compound; symmetry; method; remark; E_f [eV per atom]
MgCdMo₂N₄; P3̄m1, No. 164; PBEsol; -; -0.6
RuW₂N₃; R32, No. 155; HSE06; doubtful: it includes the strain energy of another functional's geometry; 0.2